[DFT (PBE)] tetragonal KFeBiTaO6 (P4mm, tetragonal): formation energy per atom = -1.59 eV/atom
[r2SCAN meta-GGA] monoclinic HfSiO4 (P2, monoclinic): formation energy per atom = -3.23 eV/atom; vs observed: HfSiO4 (hafnon (zircon structure), I41/amd): formation enthalpy -2050.6 kJ/mol, or -3.5422 eV/atom (298 K, drop solution calorimetry)
[DFT-LDA] hexagonal W2MoSnS8 (P-6m2, hexagonal) (remark: doubtful: it includes the strain energy of another functional's geometry): formation energy per atom = -0.76 eV/atom
[r2SCAN meta-GGA] chalcopyrite ZnGeAs2 (I-42d): formation energy per atom = -0.23 eV/atom; vs observed: formation enthalpy -73.2 kJ/mol
[SCAN] Ni2Co3AgAl6 (P-3m1) (remark: doubtful: it includes the strain energy of another functional's geometry): formation energy per atom = -0.51 eV/atom
[DFT (PBEsol)] InLiO (P4/mmm) (remark: doubtful: it includes the strain energy of another functional's geometry): formation energy per atom = -1.17 eV/atom
[PET-OMat-S (machine-learned potential)] orthorhombic ordered NbAs0.5P0.5 (Imm2, orthorhombic): formation energy per atom = -0.82 eV/atom
[DFT (PBE)] trigonal TaSiC2 (P3m1, trigonal): formation energy per atom = -0.06 eV/atom